Task: estimate the r2SCAN+rVV10 result for one Cl2 molecule in porous organosilicate glass (SiCOH) with a CH3:Si ratio of 2:3 (Si27C18O45H54 model) (at one cell's lowest site, centred 3.02 Å from the nearest atom of the undisturbed glass, closest contact Cl to O 2.69 Å, at rest) (remark: the glass is a bond-switching model; for the intact gas, which may also react with the glass).
Answer: Bader charge of the molecule -0.04 e, bond length in the molecule 2.001 Å, largest displacement of an atom of the glass 0.16 Å and strain energy of the glass 0.02 eV

Q: What does r2SCAN+rVV10 give for one N2 molecule in carbon-bridged OSG (SiCOH) with bridging CH2:O = 1:3 (model Si32C16O48H32) (at one cell's lowest site, centred 2.7 Å from the nearest atom of the undisturbed glass, closest contact N to H 2.58 Å, at rest) (remark: the glass is a bond-switching model)?
A: The Bader charge of the molecule is -0.02 e, the bond length in the molecule is 1.112 Å, the largest displacement of an atom of the glass is 0.15 Å and the strain energy of the glass is 0.00 eV.

Q: What does r2SCAN+rVV10 give for one triplet O2 molecule in low-density non-crystalline SiO2 (at one cell's lowest site, centred 3.13 Å from the nearest atom of the undisturbed glass, closest contact O to O 3.13 Å, at rest) (remark: the glass is a bond-switching model; the search can miss sites where the gas takes an electron or reacts)?
A: The Bader charge of the molecule is -0.01 e, the share of the free molecule's spin that stays on it is 1, the bond length in the molecule is 1.224 Å, the largest displacement of an atom of the glass is 0.03 Å and the strain energy of the glass is 0.00 eV.

Task: estimate the r2SCAN+rVV10 result for one H2O molecule in BPSG (Si28B6P4O75 model, Si:B:P = 14:3:2) (at one cell's bottleneck, in a ring of 8 Si, 2 B, 1 P and 11 O atoms, centred 2.04 Å from the nearest atom of the undisturbed glass, closest contact H to O 1.58 Å, at the transition state) (remark: the glass is a bond-switching model; a lower path may be missing).
Answer: Bader charge of the molecule -0.01 e, longest bond length in the molecule 0.987 Å, largest displacement of an atom of the glass 0.47 Å and strain energy of the glass 0.88 eV